Task: estimate the r2SCAN result for GeRu$_{2}$Sn (P4/mmm).
Answer: n(Ru 4d) per atom summed over filled states 7.6, occupied Ru 4d band center relative to the Fermi level -2.79 eV, n(Sn 5s) per atom summed over filled states 1.2, occupied Sn 5s band center relative to the Fermi level -9.00 eV, n(Sn 5p) per atom summed over filled states 2.4 and occupied Sn 5p band center relative to the Fermi level -5.02 eV